We ran PBE on MnP-type FeAs [Pnma] (-0.75% biaxial strain in the (100) plane) (remark: doubtful) and found that its electronic density of states near the Fermi level (within about 0.2 eV) is 0.204 states/eV per atom.